Calculated properties

Q: What does r²SCANh give for Bi8Ga15RuP8 in No. 1?
A: The calculated band gap Eg is 0.00 eV.

Q: What does r²SCAN give for gadolinium metaborate in No. 15?
A: The calculated band gap Eg is 4.48 eV.

Task: estimate the HSE result for CuBaTeF in No. 129.
Answer: calculated band gap Eg 1.90 eV
When it is measured, the band gap is 2.3 eV (298 K, bulk sample).

Task: estimate the DD-RSH-CAM with spin-orbit coupling result for K2AgVSe4 in Fddd.
Answer: calculated band gap Eg 2.51 eV

Task: estimate the r²SCAN result for Cd2PbCl6 in No. 162.
Answer: calculated band gap Eg 3.92 eV

Q: What does HSE give for ordered Hg0.5Cd0.5Te in No. 160?
A: The calculated band gap Eg is 0.59 eV.

Q: What does r²SCAN give for Pd4BaP2 in No. 65?
A: The calculated band gap Eg is 0.00 eV.

Task: estimate the GW (G0W0 from r²SCAN) result for boron subphosphide in No. 166 (start: r²SCAN).
Answer: calculated band gap Eg 3.36 eV
As measured, it has a band gap of 3.3 eV (300 K, indirect).